First-principles data

At the r2SCAN level, NbP (niobium phosphide) (space group P-6m2) (remark: doubtful: it includes the strain energy of another functional's geometry) shows a total-energy difference E − E_I41md of 8.24 meV/atom.
According to SCAN, TaAs (tantalum arsenide) (space group P63mc) (remark: doubtful: it includes the strain energy of another functional's geometry) has a total-energy difference E − E_I41md of 783.0 meV/atom.